tetragonal GaAl$_{2}$N$_{3}$ in No. 139
functional: GGA-PBEsol
remark: without LO-TO splitting
highest zone-center phonon: 709 cm-1

tetragonal TaAu in No. 123
functional: PBEsol+SOC
formation energy: -0.10 eV/atom

rhombohedral KBrCl$_{2}$ in No. 166
functional: WC
hole mass (harmonic mean over directions): 1.702 m_e

rhombohedral Ga$_{2}$AlBSb$_{4}$ in No. 160
functional: AM05
remark: doubtful: it includes the strain energy of another functional's geometry
formation energy: 0.13 eV/atom

orthorhombic strontium peroxide in No. 63, under biaxial strain of +2% in the (001) plane, other dimensions fixed
functional: OFR2
computed smallest direct gap: 2.721 eV

zinc blende magnesium selenide in No. 216, (111) in-plane biaxial strain of +0.75%
functional: GLLB-SC
computed band gap: 4.89 eV
experiment: unstrained MgSe (zinc blende, F-43m): band gap 4.05 eV (300 K)

trigonal Ga$_{4}$Al$_{2}$P$_{5}$Sb in No. 156
functional: r²SCAN
volume: 21.7 Å³/atom

cubic LiAgPtSn in No. 216
functional: GGA-PBEsol
bulk modulus: 115 GPa

monoclinic Sr$_{2}$MgAlIn$_{2}$ in No. 8, +0.75% strain applied along the [010] axis
functional: HSEsol+SOC
density of states within about 0.2 eV of the Fermi level: 0.345 states/eV per atom
energy relative to the unstrained cell: 0.439 meV/atom
uniaxial stress, positive in tension: 0.482 GPa

monoclinic Sc$_{3}$Al$_{3}$N$_{2}$O$_{6}$ in No. 12
functional: WC
remark: doubtful: it includes the strain energy of another functional's geometry
formation energy: -2.77 eV/atom

tetragonal Ti$_{3}$Ru$_{2}$Ga in No. 123
functional: MACE-MPA-0 (machine-learned potential)
elastic constant C44: 69.47 GPa
Poisson's ratio (Hill average): 0.354
longitudinal speed of sound in a polycrystal: 5.404 km/s
transverse speed of sound in a polycrystal: 2.571 km/s
elastic Debye temperature: 348.9 K

Al8C2S7O in Cm
functional: GGA-PBEsol
volume: 18.3 Å³/atom

tetragonal KLiAgVTe$_{4}$ in No. 82
functional: GGA-PBEsol
bulk modulus: 21 GPa

monoclinic YScC in No. 10, +0.8% strain applied along the [010] axis
functional: HISS+SOC
density of states within about 0.2 eV of the Fermi level: 0.303 states/eV per atom
energy relative to the unstrained cell: 0.683 meV/atom
uniaxial stress, positive in tension: 1.455 GPa

tetragonal MoNiCu$_{2}$ in No. 99
functional: LDA
formation energy: 0.04 eV/atom

Mg2Si in Fm-3m, +3% shear strain between [001] and [110]
functional: LAK
energy relative to the unstrained cell: 3.247 meV/atom
shear stress: 1.653 GPa